r2SCAN gives the (001) surface of LaOSe (space group I41/acd) (remark: may be polar) a γ_surf of 1.54 J/m^2.
r2SCAN+rVV10 predicts that K₂CuCdSiAs₃ (111̄) (space group Pm) has a γ_surf of 0.41 J/m^2.
r2SCAN+rVV10 predicts that Ga₂TeSe₂ (112) (space group Imm2) has a γ_surf of 0.44 J/m^2.
r2SCAN+rVV10 predicts that the (11-20) surface of Mg2HgTe3 (space group P3m1) has a γ_surf of 0.40 J/m^2.
r2SCAN predicts that Cd₂Te₃O₈ (001) (space group C2) has a γ_surf of 0.20 J/m^2.
r2SCAN predicts that Ta₂Ru₄ZnSn (113) (space group P4/mmm) has a γ_surf of 2.67 J/m^2.
r2SCAN gives La₂NiOs₃ (0001) (space group R3̄m) (spin-unpolarized) a γ_surf of 1.21 J/m^2.
r2SCAN+rVV10 predicts that CdZn₃Se₄ (110) (space group I4̄2m) has a γ_surf of 0.53 J/m^2.
r2SCAN+rVV10 gives Rb₁₆PdGe₇Cl₄₆ (100) (space group I4/mmm) a γ_surf of 0.63 J/m^2.
r2SCAN predicts that LiBeTaO₄ (010) (space group Pnma) has a γ_surf of 1.16 J/m^2.
PBEsol predicts that TiTaRu₂ (221) (space group Fm3̄m) has a γ_surf of 2.68 J/m^2.
r2SCAN gives CsB₂C₁₂ (0001) (space group P6/m) (remark: perhaps lowered by a distortion) a γ_surf of 0.27 J/m^2.
r2SCAN gives the (112̄0) facet of silicon carbide (SiC) (space group R3̄m) a γ_surf of 3.15 J/m^2. Experiment gives SiC (hexagonal, P63mc) a mean surface energy of 3 J/m².
r2SCAN gives the (103) surface of La3Al4O7 (space group I4/mmm) a γ_surf of 0.75 J/m^2.
r2SCAN+D4 gives the (11-20) surface of GaGeSe (space group P63mc) a γ_surf of 0.84 J/m^2.
r2SCAN+U gives the (110) surface of WO3 (space group I-42d) a γ_surf of 0.67 J/m^2.